Computed values

Within HSE06 on r²SCAN geometries, a Ga atom (bonded to 4 O; 2.91 Å from the defect) at interstitial H (charge -1; as H on metal; nearest metals Zn at 1.7 Å, In at 1.8 Å, Ga at 2.9 Å, Zn at 3.0 Å and In at 3.2 Å) in InGaZnO₄ (amorphous) (remark: such values missed their lab check; a learned potential made the glass; usually not the lowest form at this charge; includes a lasting rearrangement of the glass; the sign means little, as η is near 1) is found to have a ⁷¹Ga quadrupolar coupling constant C_Q of -7.5 MHz. polar orthorhombic (Pca21) Hf0.5Zr0.5O2 with Mg on 3.12% of the cation sites, compensating vacancies on 1.56% of the O sites and uncompensated vacancies on 3.12% of the O sites (stress-free, one quasi-random Zr16Hf15MgO61 cell, single domain, axis 1 the long one and 3 along the polarization as counted from fluorite) was studied in DFT (LDA) (remark: not checked against measurements), where its elastic tensor component C44 equals 78 GPa, its elastic tensor component C55 equals 83 GPa and its elastic tensor component C66 equals 118 GPa. Within rev-vdW-DF2, bis(1-dimethylamino-2-methyl-2-propoxo)germanium adsorbed on bare Cu(111) (0.67 intact molecules per nm²) is found to have a shortest adsorbate–surface Ge–Cu distance of 2.38 Å. Within r²SCAN+rVV10, the etch step CH3F(g) → CH3 (on 1 O) + F (on 2 Sr) (CH3F breaking its C-F bond) on adsorbate-free, SrO-terminated (001) slab of tetragonal SrTiO₃ (1.21 nm² surface cell) (remark: not checked against measurements) is found to have an intrinsic activation energy (relative to the adsorbed reactant) of 1.86 eV, a saddle-point energy relative to the separated reactants of 1.42 eV and an energy barrier for the back reaction of 3.13 eV.